Simulation summary

According to r²SCAN+D3(BJ), SnNb$_{3}$S$_{7}$Se (P3m1) has a lowest optical phonon at the zone centre (negative if imaginary) of -41.27 cm⁻¹. At the optB88-vdW level, Ru$_{3}$As$_{2}$ (P-3m1) shows a lowest optical phonon at the zone centre (negative if imaginary) of 115.0 cm⁻¹.